| Compound | Symmetry | Case | Functional | E_vac − E_CBM [eV] | measured |
|---|---|---|---|---|---|
| HfO2 | P42/nmc | (100) surface, 9.0 Å film | HSE06@PBE | 1.5 | HfO2 (phase not stated): electron affinity = 2.7 eV |